First-principles data

Formula, Symmetry, System, Theory, Net moment [μB/atom]
GaMn3Hf2(10-10) surface, P6_3/mmc, 12.7 Å thick layer, r2SCAN+rVV10, 1.37